{"formula": "tetragonal ZnSc2Hf3", "sg": "P4/mmm, #123", "xc": "DFT-LDA", "ΔH_f [eV/atom]": 0.0}